First-principles data

r2SCAN+rVV10 run on hafnium mercury arsenide (HfHg7As16) (P1) finished: calculated band gap = 0.00 eV
DFT (r2SCAN) run on Ti3MoIr (I4mm), (105) surface finished: surface energy = 2.29 J/m²
DFT (r2SCAN) run on scandium tin telluride (Sc4SnTe4) (C2/m) finished: density = 5.27 g/cm³, energy above competing phases = 20 meV/atom, cohesive energy = 4.42 eV/atom, states at Fermi level = 0.12 per eV per atom
DFT (r2SCAN) run on iron tungsten oxide (Fe2WO6) (P4_2/mnm), (110) face finished: surface energy = 0.60 J/m²
DFT (r2SCAN) run on LiMg2Ag2 (Cmcm), (101) surface finished: surface energy = 0.92 J/m²
r2SCAN+U run on copper zinc chromium oxide (Cu7ZnCr8O32) (P-1) finished: energy of formation = -1.40 eV per atom
DFT (r2SCAN) run on cubic perovskite SrVO3, (100) face finished: adsorption energy of whole H2 in r2SCAN = -0.11 eV
r2SCAN+rVV10 run on BeSiAsP (I212121) finished: volume = 17.7 Å³ per atom
r2SCAN+rVV10 run on ZrGe2O6 (P4_2/mnm) finished: bulk modulus = 238 GPa
r2SCAN+rVV10 run on intermetallic TmNb2Al4 (I4/mmm), (301) face finished: work function = 3.92 eV
DFT (r2SCAN) run on strontium yttrium silver sulfide (Sr2YAg5S6) (C2/m) finished: density = 5.34 g/cm³, energy above competing phases = -4 meV/atom, cohesive energy = 4.05 eV/atom
DFT (r2SCAN) run on intermetallic MgZrAg (P4/nmm) finished: energy of formation = -0.14 eV per atom
DFT (r2SCAN) run on orthorhombic ZnSnN2 (Pna21) finished: electronic permittivity by r2SCAN = 7.60
DFT (r2SCAN) run on vanadium molybdenum carbide (V2Mo2C3) (C2/m), isolated Ag solute atom finished: heat of solution of Ag on Mo's site = 2.88 eV, heat of solution of Ag on Mo's site at saturation = 2.88 eV, change of volume by one atom of Ag on Mo's site = 3.2 Å³
DFT (r2SCAN) run on samarium hafnium fluoride (SmHfF7) (P2_1/c) finished: density = 5.43 g/cm³, energy above competing phases = 15 meV/atom
DFT (r2SCAN) run on chromium tantalum nitride (CrTa11N12) (C2), (010) face finished: surface energy = 2.61 J/m²
hybrid DFT (HSE06) run on barium silver sulfide (Ba3Ag2S4) (C2/m) finished: calculated band gap = 2.69 eV
r2SCAN+rVV10 run on strontium beryllium oxide (Sr2BeO3) (Cmce) finished: density = 4.91 g/cm³, energy above competing phases = 7 meV/atom, cohesive energy = 5.75 eV/atom
DFT (r2SCAN) run on orthorhombic ZnGeN2 finished: density = 6.07 g/cm³, energy above competing phases = -229 meV/atom, cohesive energy = 4.07 eV/atom
DFT (r2SCAN) run on ZrPd2Cu (Pmmn) finished: volume = 15.5 Å³ per atom
DFT (r2SCAN) run on Cu3PO4 (P-3m1) finished: electronic permittivity by r2SCAN = 4.52
hybrid DFT (HSE06) run on DyAlO3 (Pnma) (remark: 4f levels left out) finished: calculated band gap = 7.45 eV
DFT (r2SCAN) run on platinum bismuth arsenide (Pt2Bi3As) (Pm), nonmagnetic calculation finished: energy of formation = -0.28 eV per atom
r2SCAN+rVV10 run on intermetallic Cs3Hg4 (C2/m) finished: density = 6.83 g/cm³, energy above competing phases = 5 meV/atom, cohesive energy = 1.01 eV/atom, states at Fermi level = 0.63 per eV per atom